First-principles data

Compound  Space group  Theory  Remark  Volume per atom [A^3/atom]
CTe2  #205  rev-vdW-DF2  doubtful: two programs disagree under rev-vdW-DF2  34.7